* PdCo₃ (P-3m1), ε_[0001] = -1.5%, uniaxial: PBEsol mean atomic volume 11.5 A^3/atom
* AlGa₄InP₆ (R3), -2% (0001) biaxial strain: PBEsol mean atomic volume 20.3 A^3/atom
* Co (Fm-3m): PBE K0 207 GPa [lab value: bulk modulus = 187 GPa (fcc)]
* orthorhombic platinum silicide, shear strain of +4.5% between the [001] and [100] directions: r2SCAN calculated band gap 0.00 eV [lab value: unstrained PtSi (B31, Pnma): band gap = 0 eV (a metal, no gap)]